Computed values

Calculations on the reaction H2O → OH* + H* (dissociative adsorption) on W(110) clean surface (1.13 nm² surface cell) with rev-vdW-DF2//r2SCAN+rVV10 (remark: r2SCAN+rVV10 missed its lab check on barriers) yield a transition-state energy relative to the adsorbed state of 0.46 eV, an apparent activation energy (TS relative to the separated reactants) of -0.26 eV and a reverse barrier of 1.62 eV.
Calculations on the reaction OH* + HexSH → C6H13S* + H2O (HexSH = hexanethiol) on amorphous SiO2 with 4.1 OH per nm² (1.45 nm² cell) with HSE06-D3(BJ)//r2SCAN+rVV10 (remark: r2SCAN+rVV10 missed its lab check on barriers; one patch of a glass that a learned potential made; the slab has a lower form) yield a ΔE‡ (from the adsorbed state) of 1.52 eV and an apparent barrier (transition state vs. separated reactants) of 0.35 eV.
Calculations on the etch step *Al + *NH2 + HF(g) + H2O(g) → *Al-F + H2O(g) + NH3(g) (HF turning NH2 into NH3, with H2O as the proton's relay) on (10-10)-oriented AlN with one Al–NH2 bond per surface Al and one N–H bond per surface N (0.93 nm² surface cell) with RPBE//r2SCAN+rVV10 (remark: not checked against measurements) yield an activation barrier (from an intermediate) of 0.51 eV, an E(TS) − E(separated reactants) of -0.26 eV and a reverse activation energy relative to the adsorbed products of 0.23 eV.
Calculations on the reaction SiH3CH3(g) → SiH2CH3* + H* (dissociative adsorption; SiH2CH3 goes to the P atom and H to the Si atom) at the two atoms of one dimer (bare Si and bare P) on clean Si(001)-(2×1) (2.36 nm² surface cell) with rev-vdW-DF2//r2SCAN+rVV10 (remark: r2SCAN+rVV10 missed its lab check on barriers) yield a transition-state energy relative to the adsorbed state of 0.30 eV, an apparent activation energy (TS relative to the separated reactants) of -0.01 eV, a reverse barrier of 1.57 eV and an Ea,overall (largest energy increase from any state to a later one) of 0.30 eV.
Calculations on the reaction GeH4(g) + Cl* → H* + GeH3Cl(g) (exchange with a surface group; the two bonds swap partners) at a surface Ge atom on Cl-covered Ge(110) (1.36 nm² surface cell) with rev-vdW-DF2//r2SCAN+rVV10 (remark: not checked against measurements; includes the strain of a crowded layer) yield a transition-state energy relative to the adsorbed state of 1.75 eV, an apparent activation energy (TS relative to the separated reactants) of 1.47 eV and a reverse activation energy from the adsorbed products of 0.75 eV.
Calculations on the ligand transfer Cl* + HCOOH → HCOO* + HCl, which hands HCOO to a top Ni atom (originally bonded to 5 Cl) on NiCl2(10-14) (1.44 nm² cell) with rev-vdW-DF2//r2SCAN+rVV10 (remark: r2SCAN+rVV10 missed its lab check on barriers; a lower path may exist) yield a ΔE‡ relative to the adsorbed state of 1.15 eV, an energy of the transition state relative to the isolated reactants of 0.32 eV, a reverse activation energy from the adsorbed products of 0.02 eV and an overall activation barrier including product desorption (maximum energy increase from any state to a subsequent one) of 1.32 eV.
With r2SCAN+rVV10, we obtain for the reaction OMe* → H2C=O* + H* (ligand's decomposition on a metal; following MeOH → OMe* + H) on Mo(110) clean surface (1.12 nm² surface cell) a forward reaction barrier, Ea,fwd of 0.88 eV and a reverse barrier of 0.73 eV.
With rev-vdW-DF2//r2SCAN+rVV10, we obtain for the reaction [CO2]H* + RuO4 → [CO2]ORuO2(OH)* at a full inhibitor layer of HCOOH (bound by HCOOH → CHO2* + ½ H2; 5.6 per nm²) on bare TiN(100) surface (1.78 nm² supercell) (remark: not checked against measurements; its electronic state is in doubt; the adsorbed precursor is ionized, so this holds only at about one per cell) a ΔE‡ (from the adsorbed state) of 0.63 eV.
With r2SCAN+rVV10, we obtain for the reaction C2H5* + H* → C2H6(g) (recombinative desorption) at an adatom and the nearest rest atom (N-C2H5 and Ga-H) on otherwise H-covered GaN(0001)-(2×2) N-adatom surface (1.05 nm² surface cell) (remark: this method missed its lab check on barriers; the reference surface relaxed to a lower form) a forward reaction barrier, Ea,fwd of 3.76 eV and a reverse activation energy from the adsorbed products of 2.02 eV.
With RPBE//r2SCAN+rVV10, we obtain for the etch step *TaCl3 + *Cl → TaCl4(g) (the Ta is an adatom, and takes Cl from the terrace) on (110) surface of tantalum carrying 0.8 Cl per nm² on the terrace (1.23 nm² surface cell) (remark: not checked against measurements; a higher saddle may lie on the way; its electronic state is in doubt) a ΔE‡ of 0.63 eV and a reverse activation energy from the adsorbed products of 0.03 eV.
With optB88-vdW//r2SCAN+rVV10, we obtain for the reaction BuCCH → C6H9* + H* (by C-H scission; BuCCH = 1-hexyne) on bare Ru(0001) surface (1.01 nm² supercell) (remark: r2SCAN+rVV10 missed its lab check on barriers) a ΔE‡ (from the adsorbed state) of 0.69 eV and an apparent barrier (transition state vs. separated reactants) of -2.50 eV.
Calculations on the reaction SnH4(g) → SnH3* + H* (dissociative adsorption; SnH3 goes to the Ge atom and H to the Si atom) at the two atoms of one dimer (bare Si and bare Ge) on 2×1-reconstructed Si(001), otherwise H-terminated (2.36 nm² surface cell) with RPBE//r2SCAN+rVV10 (remark: r2SCAN+rVV10 missed its lab check on barriers) yield a transition-state energy relative to the adsorbed state of -0.14 eV, an apparent activation energy (TS relative to the separated reactants) of -0.07 eV, a reverse barrier of 1.71 eV and an Ea,overall (largest energy increase from any state to a later one) of 0.07 eV.
Calculations on the reaction N-HfCl3* + NH3 → N-HfCl2(NH2)* + HCl (co-reactant's ligand exchange; following N-H* + HfCl4 → N-HfCl3* + HCl; the grafted Hf is bonded to one N and three NH2 of the surface) on β-Si3N4(0001), surface coverage 6.0 NH2 nm⁻² and 6.0 NH nm⁻² (1.50 nm² surface cell) with r2SCAN+rVV10 (remark: this method missed its lab check on barriers) yield a transition-state energy relative to the adsorbed state of 1.36 eV, an apparent activation energy (TS relative to the separated reactants) of 0.84 eV, a reverse activation energy from an intermediate of 1.08 eV and an effective energy barrier including the desorption step (largest climb from any state to any later state) of 1.73 eV.
With rev-vdW-DF2//r2SCAN+rVV10, we obtain for the ligand transfer F* + TiCl4 → Cl* + TiFCl3, which hands Cl to a top Al atom (originally bonded to 6 F) on α-AlF3(01-12) at its sixfold site (1.92 nm² cell) (remark: r2SCAN+rVV10 missed its lab check on barriers; a higher saddle may lie on the way; a lower path may exist) a ΔE‡ relative to the adsorbed state of 1.28 eV, an energy of the transition state relative to the isolated reactants of 0.06 eV, a reverse activation energy from the adsorbed products of 0.78 eV and an overall activation barrier including product desorption (maximum energy increase from any state to a subsequent one) of 1.36 eV.
Calculations on the etch step CH3F(g) → CH2 (on 3 W) + F (on 1 W) + H (on 3 W) (CH3F breaking its C-F bond) on bare WC(0001), ending in W (0.88 nm² surface cell) with r2SCAN+rVV10 (remark: not checked against measurements; the saddle may be that of another motion) yield a ΔE‡ relative to the adsorbed state of 0.86 eV, an energy of the transition state relative to the isolated reactants of 0.39 eV, a reverse barrier of 3.29 eV and an Ea,overall (largest rise from any state to a later one) of 0.86 eV.
With r2SCAN+rVV10, we obtain for the reaction B-O + H2O → B-OH + H-O of one molecule with one B-O bond in Si30B8O72 glass (a borosilicate with cation ratio B:Si = 4:15) (for the bond that gave the lowest TS in the search) (remark: barely checked against measurements; the glass is a bond-switching model; probably about 0.2 eV too low, to judge by coupled cluster on molecules) an activation barrier ΔE‡ referenced to the molecule's most stable precursor state at the bond of 0.83 eV.
Calculations on the reaction SiH3CH3(g) → SiH2CH3* + H* (dissociative adsorption) at the two atoms of one dimer (bare Si and bare Si) on clean Si(001)-2×1 with a single Ga atom at the nearest non-bonded equivalent surface site (2.36 nm² surface cell) with RPBE//r2SCAN+rVV10 (remark: r2SCAN+rVV10 missed its lab check on barriers) yield a transition-state energy relative to the adsorbed state of 0.33 eV, an apparent activation energy (TS relative to the separated reactants) of 0.32 eV and a reverse barrier of 1.96 eV.
Calculations on the reaction O-H* + RuO4 → O-RuO3(OH)* on amorphous TiO2 with 4.1 OH per nm² (1.46 nm² cell) with optB88-vdW//r2SCAN+rVV10 (remark: r2SCAN+rVV10 missed its lab check on barriers; one patch of a glass that a learned potential made) yield a ΔE‡ (from the adsorbed state) of 1.20 eV and an apparent barrier (transition state vs. separated reactants) of 0.60 eV.
Calculations on the reaction SiCl4(g) → SiCl3* + Cl* (dissociative adsorption; SiCl3 goes to the C atom and Cl to the Si atom) at two bonded surface atoms (bare Si and bare C) on otherwise H-covered 4H-SiC(11-20) (1.07 nm² cell) with HSE06-D3(BJ)//r2SCAN+rVV10 (remark: r2SCAN+rVV10 missed its lab check on barriers) yield a transition-state energy relative to the adsorbed state of 0.38 eV, an apparent activation energy (TS relative to the separated reactants) of -0.26 eV, a reverse barrier of 1.69 eV and an Ea,overall (largest energy increase from any state to a later one) of 0.38 eV.
With r2SCAN+rVV10, we obtain for the reaction O-H* + Ge2H6 → O-GeH2(GeH3)* + H2 on amorphous Si2N2O (1.7 NH2/nm², 3.4 OH/nm², 3.4 NH/nm²) (1.18 nm² supercell) (remark: this method missed its lab check on barriers; its edge-sharing tetrahedra may be unusually reactive; one patch of a glass that a learned potential made; the slab has a lower form) a ΔE‡ (from the adsorbed state) of 1.73 eV and an apparent barrier (transition state vs. separated reactants) of 1.25 eV.
With ωB97M-V//r2SCAN+rVV10, we obtain for the reaction Si-H* + SiH3(NiPr2) → Si-SiH3* + HNiPr2 (ligand exchange on a hydrogen-ended surface) on Si(100)-(2×1)-H with singly H-terminated dimer atoms (1.18 nm² surface cell) (remark: not checked against measurements) a transition-state energy relative to the adsorbed state of 1.13 eV, an apparent activation energy (TS relative to the separated reactants) of 0.58 eV, a reverse activation energy from the adsorbed products of 0.90 eV and an effective energy barrier including the desorption step (largest climb from any state to any later state) of 1.13 eV.
With optB88-vdW//r2SCAN+rVV10, we obtain for the reaction C3H9Si* + H2O → C3H10OSi + H* at a full inhibitor layer of (dimethylamino)trimethylsilane (bound by SiMe3(NMe2) + H* → SiC3H9* + C2H7N; 2.8 per nm²) on Cu2O(100) with 5.6 bridging OH per nm² (a model of copper's native oxide) (1.43 nm² cell) (remark: r2SCAN+rVV10 missed its lab check on layers' densities and losses) a ΔE‡ (from the adsorbed state) of 1.27 eV, an apparent barrier (transition state vs. separated reactants) of 1.11 eV, an adsorbed-product state energy with respect to the isolated reactants of -0.33 eV, a net reaction energy with reactants and products at infinite separation of 0.61 eV and an E_des of the gaseous product of 0.94 eV.
Calculations on the reaction BuCHCH2 → C6H11* + H* (by C-H scission; BuCHCH2 = 1-hexene) on bare Cu(111) surface (0.88 nm² supercell) with optB88-vdW//r2SCAN+rVV10 (remark: r2SCAN+rVV10 missed its lab check on barriers) yield a ΔE‡ (from the adsorbed state) of 1.08 eV and an apparent barrier (transition state vs. separated reactants) of 0.33 eV.
Calculations on the reaction H* + H* → H2(g) (recombinative desorption) at neighbouring atoms of two dimers in one row (Si-H and Si-H) on otherwise clean 2×1-reconstructed Si(001) with the first atom's dimer partner replaced by one As atom (2.36 nm² surface cell) with r2SCAN+rVV10 (remark: this method missed its lab check on barriers; a bare dimer is flat rather than buckled in some state) yield a forward reaction barrier, Ea,fwd of 2.27 eV and a reverse activation energy from the adsorbed products of 0.08 eV.